First-principles data

With BEEF-vdW, we obtain for Ag4Cd2SnGeS8 (Pm) (at 3 GPa) a mean electron effective mass of 0.14 m_e. With rVV10, we obtain for C6H10Cl4N4Pt (P-1, #2) (at 1 GPa) a mean electron effective mass of 2.46 m_e. With GFN1-xTB (tight binding), we obtain for 4H-GeC (P6_3mc, #186) (-4.5% uniaxial strain along [0001], other dimensions held) a mean electron effective mass of 0.39 m_e. Calculations on RhPbRbF6 (F-43m, #216) (at 2 GPa) with HSE06 hybrid DFT yield a mean electron effective mass of 0.69 m_e.